Compound & Case & Theory & Mean length of its Al-F bonds to the surface (before the kick) [Å] & Al-F bond length within the group (before the kick) [Å] & Total Bader charge of the group (before the kick) [e] & Bader charge of the kicked Al (before the kick) [e] & Mean Bader charge of the F bonded to it (before the kick) [e] \\
\hline
initially bare Al(110), then modified (added F: 6.7 per nm²) & recoil ejection of AlF from the surface, kick along the outward normal to the group AlF as a whole, which has 4 Al-F bonds to the surface and whose Al lies 1.64 Å below the highest atom, 0.90 nm² cell at 0 K & r2SCAN meta-GGA & 1.82 & 1.64 & 1.69 & 2.53 & -0.92 \\